Simulation summary

PBE gives monoclinic Al6As2PSb3 (Cm, No. 8) a theoretical bandgap of 0.46 eV. PET-MAD-S 1.6 (machine-learned potential) predicts that monoclinic Ga6NP2As3 (Cm, No. 8) has a bulk elastic modulus of 79 GPa.